| compound | symmetry | case | theory | remark | result |
|---|---|---|---|---|---|
| GeSi5 | P-3m1 | In substituting for Ge, 1 in 8 | PET-OMat-S (machine-learned potential) | - | substitution energy 1.28 eV |
| TiAuCu2 | P4/mmm | (110) surface, 4.5 Å film | GGA-PBEsol | - | mean distance to the nearest neighbour 2.545 Å; distance between the film's outermost nuclei 2.460 Å; shortest distance between two atoms 2.509 Å |
| orthorhombic Co2ReWP2 | Pmn2_1, orthorhombic | (100) facet, slab thickness = 7.6 Å | GGA-PBE | doubtful: the average over energy may be far from the value at the Fermi level itself, and can even change the other way | density of states within about 0.2 eV of the Fermi level 0.954 states/eV per atom |
| orthorhombic cobalt monophosphide | - | (100) facet, slab thickness = 10.0 Å | GGA-PBE | doubtful: it includes the strain energy of another functional's geometry | surface energy 1.93 J/m2 |
| beta-Ge3N4 | P63/m | (0001) surface, 7.7 Å film | LDA | - | ionization energy 6.23 eV |
| tetragonal ZnPtY2 | P4/mmm, tetragonal | - | r²SCAN | - | density of states within about 0.4 eV of the Fermi level 0.547 states/eV per atom |
| monoclinic TiSc2SiO7 | Cm, monoclinic | - | PBE0 | - | calculated widest gap near the Fermi level 6.724 eV; calculated gap between filled and empty levels 6.724 eV |
| WTe2 | Pmn21 | sheet, 1 layer | LDA | doubtful: it includes the strain energy of another functional's geometry | formation energy -0.06 eV/atom |